* amorphous multicomponent oxide with In, Ga and Zn cations in a mole ratio of 1:1:2, Ga atom (bonded to 4 O; 2.60 Å from the defect) at interstitial H (charge +1; as a hydroxyl; nearest metals Ga at 2.4 Å, Ga at 2.6 Å, In at 2.8 Å, Zn at 3.1 Å and In at 3.3 Å): HSE06 on r²SCAN geometries (remark: such values missed their lab check; a learned potential made the glass) quadrupole coupling C_Q of ⁷¹Ga -20.0 MHz
* Si(110), with one H on each top Si atom, reaction Si-H* + SnCl4 → Si-Cl* + SnHCl3, 1.25 nm² cell, gas at 10 Pa: transition-state theory on r²SCAN+rVV10 (remark: this method missed its lab check on sticking probabilities) Arrhenius activation energy of the reaction from the adsorbed state (250 °C) 1.34 eV, log10 of the prefactor of the reaction from the adsorbed state in s⁻¹ (250 °C) 12.1, log10 of the rate constant of the reaction from the adsorbed state in s⁻¹ (250 °C) -0.7, log10 of the reverse rate constant in s⁻¹ (250 °C) -2.1, log10 of the reaction probability per collision (250 °C) -14.4
* gaseous MeCN, name: acetonitrile: binary-encounter-Bethe (BEB) theory on Hartree-Fock orbitals with an ωB97M-V threshold (remark: not checked against measurements) total electron-impact ionization cross section at 200 eV 4.66 Å², total electron-impact ionization cross section at 500 eV 2.79 Å², total electron-impact ionization cross section at 1000 eV 1.70 Å²
* SiHCl3 + AlI3 → SiHCl2I + AlClI2 (gas-phase ligand exchange): CCSD(T)//ωB97X-D3(BJ) (remark: not checked against measurements) reaction enthalpy at 298 K 10.0 kJ/mol